First-principles data

Q: What does transition-state theory on optB88-vdW//r²SCAN+rVV10 (no better than guessing on published processes) give for the initial uptake of tricarbonyl(trimethylenemethane)ruthenium after the inhibitor 1-hexyne (100 Pa; a layer with a one-molecule gap in each cell wherever it stays) on bare Ru(0001) against SiOCH (modelled by methylated amorphous SiO$_{2}$ with 2.8 Si-CH$_{3}$ and 1.4 OH per nm²) (precursor at 10 Pa) (remark: r2SCAN+rVV10 missed its lab check on sticking probabilities; first steps on ideal surfaces, not a film's selectivity; one patch of a glass that a learned potential made; the slab may have a lower form; this approach missed its lab check on selectivity; uptake on Ru(0001) is rough; uptake on SiOCH may be too low)?
A: The log10 of the uptake rate ratio of Ru(0001) to SiOCH at 150 °C is -23.6.